{"compound": "HfSiSe", "space_group": "P4/nmm", "method": "PET-MAD-S 1.6 (machine-learned potential)", "bulk modulus [GPa]": 84}
{"compound": "Co-Pd-Ni compound Co2Pd2Ni3", "space_group": "Imm2", "method": "PET-OMat-S (machine-learned potential)", "bulk modulus [GPa]": 172}